{"compound": "TiSrNF3", "space_group": "Cmc21", "method": "r2SCAN+rVV10", "mass density [g/cm³]": 4.32, "energy relative to competing phases [meV per atom]": 283, "crystal binding energy relative to isolated atoms [eV per atom]": 5.55}
{"compound": "CrSi2P2Cl2", "space_group": "Cm", "method": "r²SCAN", "formation energy per atom [eV per atom]": -0.69}
{"compound": "metavariscite (AlPO4·2H2O)", "method": "HSE", "calculated energy band gap [eV]": 7.64}
{"compound": "Ca2CuZn2As3", "space_group": "P63/mmc", "method": "r2SCAN with spin-orbit coupling", "valence-band-edge spin splitting calculated with r²SCAN [meV]": 0.000, "Rashba parameter at the VBM (r2SCAN) [eV Å]": 0.00, "CB-edge spin splitting Δc from r2SCAN [meV]": 0.000, "r2SCAN Rashba coefficient αR at the CBM [eV Å]": 0.00, "valley splitting at the valence band maximum (r2SCAN) [meV]": 0.000}